DFT results

crystal & case & functional & remark & result \\
\hline
bare TiN(100) & C atom (bonded to H and C, and to Ti of the surface; one of 2 alike) of intact adsorbed C2H2, coverage 0.86 per nm² & r2SCAN ΔSCF on r2SCAN+rVV10 geometries & its lab check passed, but had no case like this & core-level C 1s binding energy (from the Fermi level, calibrated to one measured line) 282.36 eV \\
reaction Cu(acac)2(g) + CH3CH2OH(g) → Cu(s) + 2 Hacac(g) + CH3CHO(g) & Hacac: acetylacetone (enol), acac: acetylacetonate & ωB97M-V with measured sublimation enthalpies & this method missed its lab check & reaction enthalpy at 298 K -0.11 eV \\
pristine Al(111) after an uptake of 4.8 F atoms nm⁻² & recoil ejection of F from the surface, single recoil event of 8.143 eV, outermost F knocked outward at 0° to the surface normal, 1 F-Al bond to the substrate, 0.83 nm² supercell at 0 K & r2SCAN molecular dynamics & - & rise of the F (at 6.19 fs) 0.53 Å; rise of the F (at 13.65 fs) 1.06 Å; rise of the F (at 21.34 fs) 1.50 Å; rise of the F (at 32.72 fs) 2.04 Å; rise of the F (at 46.11 fs) 2.57 Å; rise of the F (at 58.33 fs) 3.02 Å \\
low quartz (SiO$_2$) & O monovacancy next to a S-on-O substitution, charge -1, spin 1/2, about C1 symmetry, nucleus: Si with 3 O at 1.62 to 1.63 Å and 1 S at 2.07 Å, 3.59 Å from the atom with the most spin & HSE & a lower, rearranged state exists; the isotropic part lacks core polarization & principal ²⁹Si hyperfine value (smallest in size) -20.8 MHz; principal ²⁹Si hyperfine value (middle in size) -21.3 MHz; principal ²⁹Si hyperfine value (largest in size) -25.1 MHz \\
diamond cubic Si & interstitial Cr next to a substitutional Sn atom, charge +1, spin 5/2, about C2v symmetry, nucleus: Si with 4 Si at 2.33 to 2.35 Å, 4.8 Å from the atom with the most spin, mean of 2 alike & r2SCAN on HSE06 geometries & the isotropic part lacks core polarization & isotropic ²⁹Si hyperfine coupling a -3.34 MHz; axial ²⁹Si hyperfine coupling b (A∥ = a + 2b) -0.20 MHz \\
bare Ge(100) p(2×2) surface with tilted dimers & O atom (in MoO2; bonded to Mo) of the adsorbed product of the step MoO2Cl* → MoO2* + Cl* (earlier: MoO2Cl2 dissociates at its bond to Cl), adsorbed at a surface density of 0.78 × 10¹⁴ per cm² & HSE06 ΔSCF on r2SCAN+rVV10 geometries & not checked against measurements; the product may have lower forms; less sure, as electrons probably drifted into a level that the hole pulls down & core-level O 1s binding-energy shift (relative to O bonded to Mo in gaseous MoO2Cl2) -3.76 eV \\
arsenic substituted on an Si site at the coincidence interface of tetragonal MoSi$_2$(110) with N-terminated wurtzite-structure AlN(000$\bar{1}$) & substituting on the most open Si site, one solute atom per 0.71 nm², matched at 4:9 surface cells, rotated by 0.1°, AlN strained by -2.8% and -3.1% & r²SCAN & not checked against measurements; an idealized interface, with no sites tried inside the AlN & segregation energy from a substitutional site in bulk MoSi2 (negative if bound) -0.46 eV \\
initially bare α-MoO3(010), after replacing 3.1 O per nm² by S & reaction O(surface) + H2S(g) → S(surface) + H2O(g), periodic surface cell, 1.29 nm² in area & RPA@PBEsol//r2SCAN+rVV10 & not checked against measurements; the slab may be too thin & mean reaction energy (from zero up to this coverage) -0.22 eV \\
wurtzite GaN & Cd-on-Ga substitution next to a Ca-on-Ga substitution, charge -1, spin 1/2, about Cs symmetry, nucleus: Ga with 4 N at 1.90 to 1.96 Å, 3.55 Å from the atom with the most spin, mean of 2 alike & r2SCAN on HSE06 geometries & the isotropic part lacks core polarization; in a test radical the isotropic part was over 25% off the all-electron value & isotropic ⁶⁹Ga hyperfine coupling a -14.0 MHz; axial ⁶⁹Ga hyperfine coupling b (A∥ = a + 2b) 0.36 MHz \\
amorphous In-Ga-Zn-O (In:Ga:Zn = 3:2:1) & O atom (neighbours In at 2.06 Å (which has 5 O), In at 2.09 Å (5 O), In at 2.10 Å (6 O); 2.58 Å from the defect) at an O vacancy holding one H (charge -1; as H on metal; the missing O was bonded to 3 In; nearest metals In at 1.9 Å, In at 2.0 Å, In at 2.4 Å, In at 3.0 Å and Ga at 3.5 Å) & r²SCAN & such values missed their lab check; a learned potential made the glass; metals trap two of the electrons, and in HSE06 such forms are almost never as stable as charge +1; the sign means little, as η is near 1 & quadrupole coupling C_Q of ¹⁷O -3.59 MHz; field-gradient asymmetry η 0.84 \\
(0001) surface of fluorinated α-Al$_2$O$_3$, 10.2 F atoms/nm² & top Al atom (originally bonded to 3 F and 3 O) carrying 3 CH3 (the surface has 3 F fewer), rebuilt surface geometry, in-plane cell area 1.37 nm² & r2SCAN+rVV10 & a state may be metastable; the surface has many rebuilt forms, and lower ones may exist & outward displacement of the Al atom 0.69 Å \\
amorphous In-Zn-O with In:Zn = 5:1 & O atom (bonded to 4 In; 3.47 Å from the defect) at an O vacancy holding one H (charge +1; as H on metal; the missing O was bonded to 2 In and 1 Zn; nearest metals Zn at 1.9 Å, In at 2.2 Å, In at 2.5 Å, Zn at 3.2 Å and In at 3.2 Å) & r²SCAN & not checked against measurements; a learned potential made the glass; without the cell's charged background, about 0.2 eV higher per unit of positive charge; with the core hole its sign may differ & initial-state O 1s binding-energy shift (relative to its element's mean in the defect-free film) -0.22 eV; initial-state O 1s binding-energy shift (relative to the same atom without the defect) 0.12 eV \\
regular C-O bond near the SiO$_2$/4H-SiC(1$\bar{1}$00) interface & 0.4 Å into the amorphous SiO2 from interface 1, total charge 0, reaction: C-O + H2O → C-OH + H-O & r²SCAN & one path at one site in one model; may include a change elsewhere in the stack; the reactants have a lower arrangement; not checked against measurements & forward barrier 1.83 eV \\
SF$_6$ on fluorinated anatase TiO$_2$(101) (5.2 terminal and 5.2 bridging F per nm²) & adsorbed without dissociation, 0.86/nm² & r2SCAN+rVV10 & - & deformation energy of the surface 0.00 eV; deformation energy of the adsorbate 0.00 eV; interaction energy of the deformed adsorbate and surface -0.26 eV; nonlocal dispersion term of the adsorption energy -0.20 eV \\
β-Si3N4(0001) with 6.0 F and 6.0 NH per nm² & etch step (*N)SiF3 + COF2(g) → *N(COF) + SiF4(g) (COF2 breaking the last Si-N back bond; once the site has reacted with 2 HF), 1.50 nm² cell & RPBE//r2SCAN+rVV10 & r2SCAN+rVV10 missed its lab check on barriers & activation barrier (from the adsorbed state) 2.79 eV; transition-state energy (relative to the separated reactants) 2.93 eV; reverse barrier (from the adsorbed products) 3.80 eV; overall barrier (largest rise from any state to a later one, desorption included) 2.93 eV \\
free-standing (101) slab of polar orthorhombic (Pca21) HfO$_2$ with 4 cation layers & polar axis [001], adsorbed species: OH⁻ (positive face) and H⁺ (negative face), 1 each per 36 Å² & r2SCAN+rVV10 & not checked against measurements; the bare film is only metastable; sensitive to the arrangement of H & change in ionisation energy from the bare film (from the bulk band edge, mean of both faces) 0.02 eV \\